crystal & space group & theory & result \\
\hline
Ca6Sn2O & Fm-3m & r²SCAN & density 3.45 g/cm³; energy above competing phases 30 meV/atom; cohesive energy 3.66 eV/atom \\
LiMg4AlV4O10 & P21/m & r2SCAN+U & density 4.37 g/cm³; energy above competing phases 31 meV/atom \\